First-principles data

| compound | case | theory | remark | ⁶⁷Zn quadrupolar coupling constant C_Q [MHz] |
|---|---|---|---|---|
| amorphous InGaZnO4 (cooled at 270 K/ps) | Zn atom (bonded to 4 O; 2.84 Å from the defect) at interstitial H (charge +1; as a hydroxyl; nearest metals Zn at 2.6 Å, Ga at 2.7 Å, In at 2.7 Å, Zn at 2.7 Å and Zn at 2.8 Å) | HSE06 on r2SCAN geometries | such values missed their lab check; a learned potential made the glass | 22.1 |